DFT results

Formula & Space group & System & Theory & Remark & Result \\
\hline
(110) CoPtZn2 surface & Fm-3m & 6.2 Å film & r2SCAN & - & mean distance to the nearest neighbour 2.532 Å; distance between the film's outermost nuclei 4.487 Å; shortest distance between two atoms 2.496 Å \\
Zr4Se3S & I4mm & - & MACE-MPA-0 (machine-learned potential) & - & shear modulus (Hill average) 40.66 GPa; Young's modulus (Hill average) 100.4 GPa; highest zone-centre vibration of the computed cell 218.8 cm⁻¹; energy of mixing from ZrS and ZrSe in the P4/nmm structure 12.92 meV/atom; Poisson's ratio (Hill average) 0.235; longitudinal speed of sound in a polycrystal 4.292 km/s \\
FeSi-type RuGe & - & Li_{Ru}, 25% Li & r2SCAN & - & lattice constant a 4.826 Å; mean distance from the doped site to its 13 nearest neighbours 2.749 Å; change in volume per atom -1.970 % \\
TaRuSi & P21/m & neutral Ta vacancy (next to 7 Ru and 5 Si), 36-atom cell, from the pure elements & HSE06 & doubtful: it includes the strain energy of another functional's geometry & formation energy 3.6 eV \\
V10Co & C2/m & - & r2SCAN & - & shortest distance between two atoms 2.476 Å \\
(11-20) PdNiCu2 surface & R-3m & 5.2 Å film & AM05 & - & work function 4.4 eV \\
LiO2Cl & - & Br substituting for Cl in a sheet, 1 in 8 & MS2 & doubtful & electron affinity 1.7 eV \\
Ta5W2VC8 & Cm & neutral C vacancy (next to 6 Ta), 48-atom cell & HSE06 & - & density of states within about 0.4 eV of the Fermi level 0.277 states/eV per atom \\
V4AgGaC2 & P-6m2 & (11-20) surface, 7.2 Å film & r2SCAN+D3(BJ)-ATM & doubtful: it includes the strain energy of another functional's geometry & surface energy 3.0 J/m2 \\
Ni3CuAl2 & Cmmm & - & MACE-MPA-0 (machine-learned potential) & - & formation energy -0.4 eV/atom \\
ZrS2Br2 & - & neutral Va_{S} (site 1 of 2) in a sheet, 30-atom cell & HSE06 & - & calculated widest gap near the Fermi level 2.534 eV; calculated gap between filled and empty levels 2.534 eV \\
CuPN2 & I-42d & Nb substituting for Cu, 1 in 10 & PET-OMat-S (machine-learned potential) & - & substitution energy 2.6 eV \\
FeRh2Co & I-4m2 & neutral Va_{Co}, 32-atom cell & HSE06 & doubtful & net spin moment of the cell 54.23 μB \\
LaScO3 & R3c & - & AM05 & - & bulk modulus 136 GPa \\
Zr2PdAl & P4/mmm & - & v2-sregTM & - & density of states within about 0.4 eV of the Fermi level 0.766 states/eV per atom \\
(100) Pd2AuGa2 surface & P4/mbm & 3.6 Å film & HSE03+SOC & - & work function 4.3 eV \\